Simulation summary

DFT (r2SCAN) predicts that Y3Au2Zn (space group P4/mmm) has an interband ε2 at 0.5 eV of 67, an interband ε2 at 0.75 eV of 57, an interband ε2 at 1 eV of 34, an interband ε2 at 1.25 eV of 16, an interband ε2 at 1.5 eV of 13 and an interband ε2 at 2 eV of 10.
DFT (r2SCAN) predicts that Ni6GaSi (space group P4/mmm) has an absorption cross section per unit volume of a small sphere in water from 400 to 700 nm of 17 μm²/μm³ and an absorption cross section per unit volume of a small sphere in water from 700 to 1350 nm of 2.5 μm²/μm³.
DFT (r2SCAN) gives Ca3BiRu4O14 (space group R-3m) a C11 of 307 GPa, a C12 of 102 GPa, a C13 of 100 GPa, a C33 of 304 GPa, a C44 of 92.2 GPa and a C14 of 8.7 GPa.
r²SCAN+U+rVV10 predicts that CrTiBr6 (space group C2/c) has an electron band mass of 5.40 m_0.